First-principles data

one B dopant at a first-layer Ir lattice site of the Ir(111) slab (B displaced from the lattice site after relaxation) was studied in rev-vdW-DF2, where its height of B above the clean surface's top atoms equals -0.50 Å, its displacement of B from the lattice site equals 1.10 Å, its distance from B to the nearest Ir equals 2.10 Å, its Bader charge of B equals 0.29 e and its largest displacement of a host atom equals 0.10 Å.

B-substituted C54-TiSi₂(131) (one Ti site, 2.8 Å below the Si/Ti-terminated surface) (shortest axis a, longest axis c, boron relaxes out of the lattice site) was studied in rev-vdW-DF2 (remark: a host atom moved far off its site; metastable, as the impurity lies lower away from the site), where its height of B above the clean surface's top atoms equals -1.22 Å, its displacement of B from the lattice site equals 2.10 Å, its distance from B to the nearest Si equals 2.07 Å, its distance from B to the nearest Ti equals 2.47 Å, its Bader charge of B equals -1.18 e and its largest displacement of a host atom equals 1.44 Å.

one B atom filling a single Nb vacancy 1.2 Å beneath the Si-terminated (101̄2) facet of NbSi₂ (B displaced from the lattice site after relaxation) was studied in rev-vdW-DF2 (remark: metastable, as the impurity lies lower away from the site), where its height of B above the clean surface's top atoms equals -1.83 Å, its displacement of B from the lattice site equals 1.04 Å, its distance from B to the nearest Si equals 2.05 Å, its distance from B to the nearest Nb equals 2.50 Å, its Bader charge of B equals -1.19 e and its largest displacement of a host atom equals 1.13 Å.

B in place of one Si atom 0.4 Å below the Si-terminated ZrSi2(021) surface (axes c < a < b, B relaxes off the site) was studied in rev-vdW-DF2, where its height of B above the clean surface's top atoms equals -1.27 Å, its displacement of B from the lattice site equals 0.89 Å, its distance from B to the nearest Si equals 2.11 Å, its Bader charge of B equals -1.10 e and its largest displacement of a host atom equals 0.13 Å.